LDA on r2SCAN+rVV10 geometries run on free-standing (001) slab of tetragonal (P42/nmc) Hf0.5Zr0.5O2 with 6 cation layers, indexed on a 3.6 × 3.6 × 5.2 Å cell, Hf and Zr in alternate planes, at +3% biaxial strain, bare, held to its symmetry (remark: not checked against measurements) finished: energy of the equally strained parent crystal relative to the unstrained bulk monoclinic (P21/c) phase = 250.0 meV per cation